When orthorhombic TiZnZr₄(100) surface (Cmmm) (10.8 Å thick) is calculated with MACE-MPA-0 (machine-learned potential), the surface energy is 1.50 J/m2.

When cubic GeMn₄S₈(001) surface (F4̄3m) (9.3 Å thick) is calculated with DFT-PBEsol, the net moment is 0.28 μB/atom.

We ran HISS+SOC on a thin film exposing the (010) face of Cl₃Li₂Tl (about 8 Å thick, orientation given in the ordered crystal's axes, with cesium in place of the outermost thallium) and found that its ionization energy is 6.79 eV.

When Nb substituting for As in Ag3AsS4 (Pmn21) (1 in 4) is calculated with AK13, the computed widest gap near the Fermi level is 1.552 eV and the computed gap between filled and empty levels is 1.552 eV.